DFT results

Au7 Ge6 Pd1 Sn2 Sr4 in I-42m, tetragonal
functional: r²SCAN
calculated band gap: 0.0 eV